r2SCAN-D4//ωB97X-D3(BJ) run on gaseous Si(GeH3)F3, name: trifluoro(germyl)silane (remark: this method's mean absolute error is over its lab check's limit) finished: vertical ionization energy = 11.29 eV
B3LYP-D4/C-PCM run on aqueous reaction in which the HO2⁻ anion oxidizes the silicon–germanium bond of the SiGe model cluster SiH3-GeH3, 3 additional explicit water molecules, 1 M etchant, stepwise oxidation (remark: this method missed its lab check; ωB97M-V's barriers for Ge and SiGe are far above those from measured etch rates) finished: ΔG(lower → upper point) at T = 25 °C using the barrier-determining pair from ωB97M-V = 56.6 kJ mol⁻¹